Computed values

Compound, Symmetry, Method, Computed bandgap energy [eV]
Cd2Hg2SeTe3, P3m1, HSE, 0.2
In2Al3As4Bi, I-4m2, HSE, 0.9